HSE06 gives TaO(PO$_{4}$) (Pnma, No. 62) a calculated band gap of 4.60 eV.